DFT results

optPBE-vdW run on Ni₉Ga₂As (P4/mmm), neutral v_Ni (site 4 of 4), 48 atoms/cell finished: density of states within about 0.4 eV of the Fermi level = 0.927 states/eV per atom, spin polarisation near the Fermi level = -6.24 %, net spin moment of the cell = 2.037 μB, largest spin moment on one atom = 0.115 μB
optB88-vdW run on TaMoS₂Se₂ (Pmc2₁) finished: density of states within about 0.4 eV of the Fermi level = 0.515 states/eV per atom
PBEsol+U run on MnCr₂Se₄ (Fd-3m) finished: largest spin moment on one atom = 4.474 μB
r2SCAN run on MgAgSn (I4/mmm), neutral Bᵢ, 30 atoms/cell finished: density of states within about 0.4 eV of the Fermi level = 0.343 states/eV per atom
HSE06 run on BaPd₂Ga (R-3m), (10-10) surface, 7.6 Å slab finished: work function = 3.03 eV
MACE-MPA-0 (machine-learned potential) run on Zr₂PtNi₂ (P4/mbm) finished: shear modulus (Hill average) = 54.23 GPa, Young's modulus (Hill average) = 145.5 GPa, elastic constant C11 = 216.4 GPa, elastic constant C12 = 117.4 GPa, elastic constant C13 = 121.1 GPa, elastic constant C33 = 223.5 GPa
optB88-vdW run on Ti₂PdSi₂ (P4/mbm), (100) surface, 12.4 Å slab finished: work function = 3.89 eV
MACE-MPA-0 (machine-learned potential) run on InPd₄Sb₃ (Imm2), (010) surface, 11.2 Å slab finished: surface energy = 0.89 J/m2
r2SCAN+D4 run on La₆SbTe₃S₂ (C2/m), Se_S, 1 of 6 replaced finished: density of states within about 0.4 eV of the Fermi level = 0.521 states/eV per atom
PET-MAD-S 1.6 (machine-learned potential) run on W₃Mo₂Si₁₀ (I4/mmm) finished: shear modulus (Hill average) = 178.3 GPa, Young's modulus (Hill average) = 411.7 GPa, elastic constant C11 = 374.8 GPa, elastic constant C12 = 112.0 GPa, elastic constant C13 = 80.12 GPa, elastic constant C33 = 498.8 GPa
LDA run on Mo₂Ir₃Rh₃ (P-6m2), Pt_Ir, 1 of 9 replaced (remark: doubtful: it includes the strain energy of another functional's geometry) finished: substitution energy = 0.18 eV
MS1 run on Sc₂ZrN₃ (P-3m1), (10-10) surface, 11.0 Å slab (remark: doubtful: it includes the strain energy of another functional's geometry) finished: surface energy = 2.71 J/m2